Compound  Space group  Case  Method  Mean distance to the nearest neighbour [Å]  Distance between the film's outermost nuclei [Å]  Shortest distance between two atoms [Å]
PdSeS(010)  P2_1/c  8.6 Å film  DFT (PBEsol)  2.262  7.722  2.067
Nb5CN4(001)  I4/m  4.4 Å film  DFT (PBE)  2.154  2.710  2.144